Simulation summary

crystal, space group, case, functional, result
Be2TeSe, P-4m2, -, hybrid DFT (HSE06), computed lowest direct bandgap 2.60 eV; computed E_g (with SOC) 2.33 eV
Sr-Pt-In compound Sr₂Pt₃In₄, No. 189, (101̄0) face, DFT (r2SCAN), work function 3.22 eV
Ca2SnO4, Pbam, -, DFT (r2SCAN), ΔH_f -2.73 eV/atom
CeZnPO, R-3m, (0001) surface, RPBE, N adsorption energy (RPBE) 1.90 eV